We ran DFT (r2SCAN) on K at an interstitial site (Kᵢ) in Fe₃Al₂Si₃ (space group #2) and found that its change in total magnetic moment of the cell on adding one K atom is 1 Bohr magnetons.